Calculations on CsLiCdTe2 (I-4m2, #119) with MACE-MPA-0+D3(BJ) (machine-learned potential) yield a bulk elastic modulus of 19 GPa.

Calculations on YZnGa (P6_3mc, #186) with HSE12 yield a bulk elastic modulus of 78 GPa.

Calculations on La2YO3 (P-3m1) with MACE-MPA-0 (machine-learned potential) yield a bulk elastic modulus of 147 GPa.

With SevenNet-l3i5 (machine-learned potential), we obtain for LiIBr2 (R-3m, #166) a bulk elastic modulus of 15 GPa.

Calculations on VW3 (Immm) with SevenNet-0 (machine-learned potential) yield a bulk elastic modulus of 291 GPa.

With r²SCAN, we obtain for ScIr2Ga2 (I4/mmm) a bulk elastic modulus of 158 GPa.

Calculations on LiSn2I5 (C2) with GGA-PBEsol yield a bulk elastic modulus of 14 GPa.

Calculations on Mg2AuNi (P4/mmm, #123) with GGA-PBEsol yield a bulk elastic modulus of 95 GPa.

With vdW-DF3-opt1, we obtain for Y2ScInN4 (P4/mmm) a bulk elastic modulus of 175 GPa.

Calculations on Ca3As2P (P-62m, #189) with SevenNet-0 (machine-learned potential) yield a bulk elastic modulus of 48 GPa.

Calculations on W2RuNi (P4/mmm) with GGA-PBEsol yield a bulk elastic modulus of 309 GPa.

Calculations on LiSrSb (P4/nmm) with PET-MAD-S 1.6 (machine-learned potential) yield a bulk elastic modulus of 35 GPa.

Calculations on TaMo2Ga (P4/mmm, #123) with HSE yield a bulk elastic modulus of 222 GPa.

Calculations on SrMgZn2Ge2 (P-3m1, #164) with GGA-PBEsol yield a bulk elastic modulus of 56 GPa.

Calculations on Sc3Ir2Zn (P4/mmm, #123) with GGA-PBEsol yield a bulk elastic modulus of 132 GPa.

Calculations on SnCGeSi5 (Pmm2, #25) with PET-OMat-S (machine-learned potential) yield a bulk elastic modulus of 81 GPa.

With PET-OMat-S (machine-learned potential), we obtain for Zr2CuHg (P4/mmm) a bulk elastic modulus of 105 GPa.

With GGA-PBEsol, we obtain for Ga3BP4 (R3m, #160) a bulk elastic modulus of 96 GPa.

Calculations on Pd7Tl (I4/mmm) with GFN1-xTB (tight binding) yield a bulk elastic modulus of 118 GPa.

Calculations on Ir2Cu2Rh (C2/m, #12) with PET-OMat-S (machine-learned potential) yield a bulk elastic modulus of 224 GPa.

With PET-OMat-S (machine-learned potential), we obtain for BeHg3S2Te2 (R3m, #160) a bulk elastic modulus of 42 GPa.

Calculations on La4SnP (P4/mmm, #123) with PET-MAD-S 1.6 (machine-learned potential) yield a bulk elastic modulus of 53 GPa.

With MACE-MPA-0 (machine-learned potential), we obtain for Sr2PtCu3 (R-3m, #166) a bulk elastic modulus of 64 GPa.

Calculations on Nd2Ir3Pt (R-3m, #166) with MACE-MPA-0 (machine-learned potential) yield a bulk elastic modulus of 167 GPa.